At the transition-state theory on RPBE//r²SCAN+rVV10 level, the reaction Si2H6(g) → SiH3* + SiH3* (dissociative adsorption) at the two atoms of one dimer (bare As and bare As) on clean InAs(001)-(2×4)β2 (one of the top dimers, in-plane cell area 2.96 nm²) (remark: r2SCAN+rVV10 missed its lab check on barriers) shows a log10 of the rate of crossing the barrier in s⁻¹ (from the gas at 1 Torr, per free site, 400 °C) of -11.5, a log10 of the rate of crossing the barrier in s⁻¹ (from the gas at 1 Torr, per free site, 550 °C) of -8.9 and a log10 of the rate of crossing the barrier in s⁻¹ (from the gas at 1 Torr, per free site, 700 °C) of -7.1. According to DD-r²SCAN, the Mg_Cu defect in Cu2O [Pn-3m] (overall spin moment 0 μB when the defect charge is +1, 1 μB when it is 0) (remark: it has rearranged away from the named sites; such values missed their lab check) has a relaxation energy (charge +1, from the geometry of charge 0) of 0.16 eV, a Huang Rhys factor (charge +1, from the geometry of charge 0) of 10, an effective phonon energy (charge +1, along the +1/0 configuration coordinate) of 13 meV, a relaxation energy (charge 0, from the geometry of charge +1) of 0.12 eV, a Huang Rhys factor (charge 0, from the geometry of charge +1) of 8.0 and an effective phonon energy (charge 0, along the +1/0 configuration coordinate) of 11 meV.